Computed values

- ZrFeRhGa (space group F4̄3m, no. 216): r²SCAN a-axis length 6.153 angstrom
- Ag₂CdSiS₂Se₂ (space group Fmm2, no. 42): r²SCAN a-axis length 7.942 angstrom, unit cell dimension b 8.171 angstrom, cell parameter along the c axis 11.80 angstrom
- MgV₄AlC₂ (space group P6̄m2, no. 187), substitutional Ge impurity at the Al site, sublattice concentration 1/4: r²SCAN a-axis length 2.929 angstrom, cell parameter along the c axis 13.46 angstrom, mean dopant–neighbour distance over the 12 closest atoms 2.814 angstrom, per-atom volume change ΔV/V0 -0.060 %
- V₁₄MoIr (space group P4/mmm, no. 123): r²SCAN a-axis length 5.977 angstrom, cell parameter along the c axis 5.984 angstrom
- Hf₂S (space group P6₃/mmc, no. 194), substitutional Ga impurity at the Hf site, sublattice concentration 1/16: r²SCAN a-axis length 3.368 angstrom, cell parameter along the c axis 11.80 angstrom, mean dopant–neighbour distance over the 3 closest atoms 2.758 angstrom, per-atom volume change ΔV/V0 -0.296 %
- Ca2BiTaO6 (space group R-3), Pb substituting for Bi, 1 in 4: r²SCAN a-axis length 5.862 angstrom, cell parameter along the c axis 14.15 angstrom, mean dopant–neighbour distance over the 6 closest atoms 2.349 angstrom, per-atom volume change ΔV/V0 -0.183 %
- CaPt₇Bi₂P₂ (space group I4/mmm, no. 139), substitutional Cu impurity at the Pt site (12-fold site), sublattice concentration 1/14: r²SCAN a-axis length 3.988 angstrom, cell parameter along the c axis 29.24 angstrom, mean dopant–neighbour distance over the 12 closest atoms 2.891 angstrom, per-atom volume change ΔV/V0 -0.355 %
- Sn3Si5C6Ge2 (space group P1): GGA-PBEsol a-axis length 3.347 angstrom, unit cell dimension b 6.068 angstrom, cell parameter along the c axis 11.90 angstrom
- NbVGe2Sb2 (space group P4mm), Zr substituting for Nb, 1 in 4: r²SCAN a-axis length 3.694 angstrom, cell parameter along the c axis 8.118 angstrom, mean dopant–neighbour distance over the 9 closest atoms 2.875 angstrom, per-atom volume change ΔV/V0 1.343 %
- Cd3Zn3S4Se2 (space group P-4m2): r²SCAN a-axis length 4.020 angstrom, cell parameter along the c axis 17.36 angstrom
- Cd₂Mn₃O₈ (space group C2/m, no. 12), substitutional N impurity at the O site (site 1 of 3), sublattice concentration 1/16: r²SCAN (remark: not the ground state; doubtful) a-axis length 10.74 angstrom, unit cell dimension b 5.811 angstrom, cell parameter along the c axis 4.948 angstrom, mean dopant–neighbour distance over the 3 closest atoms 1.896 angstrom, per-atom volume change ΔV/V0 0.261 %
- PdNi₂Si₃ (space group P4mm, no. 99), substitutional Sn impurity at the Si site (site 1 of 6), sublattice concentration 1/24: r²SCAN a-axis length 3.216 angstrom, cell parameter along the c axis 14.57 angstrom, mean dopant–neighbour distance over the 10 closest atoms 2.694 angstrom, per-atom volume change ΔV/V0 1.805 %
- Cu₂SiS₃ (space group Cmc2₁, no. 36), substitutional Ag impurity at the Cu site, sublattice concentration 1/12: HSE a-axis length 6.467 angstrom, unit cell dimension b 11.07 angstrom, cell parameter along the c axis 6.084 angstrom, mean dopant–neighbour distance over the 4 closest atoms 2.506 angstrom, per-atom volume change ΔV/V0 1.647 %
- Ti2In5 (space group P4/mbm), Hf substituting for Ti, 1 in 8: r²SCAN a-axis length 10.07 angstrom, cell parameter along the c axis 2.999 angstrom, mean dopant–neighbour distance over the 12 closest atoms 3.050 angstrom, per-atom volume change ΔV/V0 1.094 %
- Sr2CuO3 (space group Immm), Bi substituting for Cu, 1 in 5: r²SCAN a-axis length 3.527 angstrom, unit cell dimension b 3.999 angstrom, cell parameter along the c axis 12.83 angstrom, mean dopant–neighbour distance over the 4 closest atoms 2.182 angstrom, per-atom volume change ΔV/V0 4.247 %
- EuMg₂H₆ (space group P4/mmm, no. 123): GGA-PBEsol a-axis length 3.671 angstrom, cell parameter along the c axis 7.971 angstrom